According to r²SCAN, Bi7TiRu16O48 in P-31m has an average volume per atom of 12.3 Å^3/atom.
According to r²SCAN, Fe2Zn in P-3m1 has an average volume per atom of 12.1 Å^3/atom.
According to GGA-PBEsol, a CoAl5(1 1 0) slab in I4/mcm (non-spin-polarized) has a surface formation energy of 1.32 J m-2.
At the DD-r2SCANH with spin-orbit coupling level, CuAlGeSe4 in I-4 shows a calculated band gap of 1.99 eV. When CuAlGeSe4 (tetragonal) is measured, the band gap is 2.25 eV.
At the r²SCAN level, Y3CBi in Cmmm shows an average volume per atom of 24.3 Å^3/atom.
According to the study of a defect (r2SCAN, against HSE06's band edges), Al_Si in NiSi64 in R-3m has a formation energy of the defect with the Fermi level at mid-gap, under growth conditions that favour it of 1.44 eV.
According to HSE06+TS (on r2SCAN+rVV10's structures), CuSbTe in C2/m (scheme: MBD-FI, parts: layers) has a HSE06+TS exfoliation energy of 23.8 meV Å⁻².
At the r2SCAN+rVV10 level, the (010) surface of SrAuGa in Imm2 shows a surface formation energy of 1.08 J m-2.